compound  space group  case  method  remark  result
HfNTa2  P4/nmm  Sr in dilute solid solution  r2SCAN meta-GGA  -  strontium heat of solution 2.09 eV; enthalpy of dissolution per Sr atom at saturation 2.09 eV; ΔV_rel(Sr) 9.1 Å³
Hg3S2Se  Cc  -  r2SCAN meta-GGA  -  shear modulus μ 14 GPa; elastic modulus 39 GPa
Cd8Hg3Se12Zr  P1  -  r²SCAN+rVV10  -  enthalpy of formation -0.6 eV/atom
(100)-oriented Ca2Fe2N3 surface  C2/m  -  r2SCAN meta-GGA  -  workfunction 3.5 eV
Cu7Ga8KO16  C2/m  -  r2SCAN meta-GGA  -  magnetic moment 0.0 μB per atom
BiPtTe  P213  (100) surface  r2SCAN meta-GGA  on (100), O next to Bi, H to Pt  dissociation barrier of adsorbed H2O (r2SCAN) 1.17 eV; energy barrier for dissociating gaseous H2O on the surface (r²SCAN) 0.94 eV; dissociative chemisorption energy of H2O with fragments on neighbouring sites at the r²SCAN level 0.66 eV; H2O dissociation TS energy (r2SCAN) 0.937 eV
(10-1)-oriented InPt surface  C2/m  -  r2SCAN meta-GGA  -  specific surface energy 1.2 J/m²
CuMo17N36  R3m  -  r2SCAN meta-GGA  -  enthalpy of formation -0.3 eV/atom